First-principles data

ordered Sr₀.₂₅Ca₀.₇₅S [Cmmm, #65]
functional: hybrid DFT (HSE06)
V/N: 24.3 Å³/atom

MnRu₄Si₃ [I4/mmm, #139]
functional: DFT (PBEsol)
D_calc: 9.094 g/cm3
⟨dNN⟩: 2.499 Å
a-axis lattice constant: 4.120 Å
c lattice constant: 11.69 Å
average distance from the Si site to the atoms in its nearest-neighbour shell: 2.651 Å

BaAuAl [Pnma, #62]
functional: MACE-MPA-0 (machine-learned potential)
frequency of the lowest Γ-point optical mode (negative values denote imaginary frequencies): 34.19 cm⁻¹

MgMnCoPt [F4̄3m, #216], in the unit cell of MgMnRhPt
functional: rMS-RPBEl
DOS within ~0.2 eV of EF: 0.896 states/eV per atom
Fermi velocity averaged over the Fermi surface: 2.674 10⁵ m/s
spin polarization near EF: -54.01 %
largest atomic spin magnetic moment: 3.738 μB

C6H4Br2O2Se [Pc]
functional: rVV10
remark: without LO-TO splitting
top zone-centre optical mode: 3053 cm⁻¹

Hf₂InO [P6₃/mmc, #194]
functional: SevenNet-0 (machine-learned potential)
remark: doubtful: it relaxed to a cell whose proportions differ from the given one's by over 8%; without LO-TO splitting
top zone-centre optical mode: 519 cm⁻¹

Sr4ZnCdGe4O2S12 [P-4]
functional: hybrid DFT (HSE06)
calculated Eg (direct): 3.670 eV
GH: 20.84 GPa
Hill Young's modulus EH: 54.08 GPa
C11: 78.60 GPa
C12: 34.30 GPa
C13: 24.00 GPa

CoPtFe₆ [P6̄m2, #187]
functional: DFT (PBEsol)
remark: not the ground state
DOS within ~0.2 eV of EF: 1.280 states/eV per atom
spin polarization near EF: -65.58 %
largest atomic spin magnetic moment: 2.643 μB

ordered Cd₀.₅Mg₀.₅Se₀.₅Te₀.₅ [R3m, #160]
functional: PET-OMat-S+D3(BJ) (machine-learned potential)
incompressibility: 43 GPa

LiFeBr₂I₂ [C2, #5], ε_biax = +1.5% in the (001) plane, all other strains zero
functional: HSEsol
calculated Eg: 2.61 eV

Mn₂C [Pnnm, #58]
functional: DFT (LDA)
magnetization M: 0.78 μB per atom

ScGe₃S₆H₃ [R3m, #160]
functional: DFT (LDA)
remark: doubtful: it includes the strain energy of another functional's geometry
enthalpy of formation: -0.26 eV/atom

Ag₂CaI₄ [C2/m, #12]
functional: MGGAC
CBM effective mass: 0.43 m_e

Cu2PbAs2 [I-42d]
functional: hybrid DFT (HSE06)
remark: doubtful: it includes the strain energy of another functional's geometry
enthalpy of formation: 0.15 eV/atom

In₃BN₃Sb [P3m1, #156]
functional: SCAN+rVV10
enthalpy of formation: 0.12 eV/atom

Ba₂LaCoO₆ [Fm3̄m, #225], biaxial ε∥ = +2%, (001) plane
functional: PET-OMat-S (machine-learned potential)
energy difference ΔE with respect to the unstrained lattice: 5.106 meV per atom
avg. in-plane stress (+ = tension): 2.796 GPa

Cu3Ga [Fm-3m], on the lattice of Co3Ga
functional: DFT (r2SCAN)
⟨dNN⟩: 2.457 Å
average of the 8 shortest interatomic distances from the Cu site: 2.457 Å

Sr7In3O2 [Cmmm], -1% uniaxial strain along [100]
functional: DFT (r2SCAN)
V/N: 28.5 Å³/atom

CoPt₂Cu₂ [P3̄m1, #164]
functional: PBEsol+SOC
DOS within ~0.2 eV of EF: 0.816 states/eV per atom
largest atomic spin magnetic moment: 1.806 μB
magnitude of the largest atomic orbital magnetic moment: 0.101 μB

ordered AgCd₀.₅Zn₁.₅GaS₄ [P1, #1], external pressure of 4 GPa
functional: DFT (r2SCAN)
V/N: 20.2 Å³/atom

SrMn2Al9 [P6/mmm]
functional: DFT (r2SCAN)
magnetization M: 0.29 μB per atom

KSrAs [P4/nmm, #129]
functional: DFT (LDA)
V/N: 35.3 Å³/atom

LiLuRhSb [F4̄3m, #216]
functional: r2SCAN+SOC
calculated Eg (direct): 1.067 eV

Na2TiFCl4 [P4/mmm]
functional: DFT (r2SCAN)
magnetization M: 0.12 μB per atom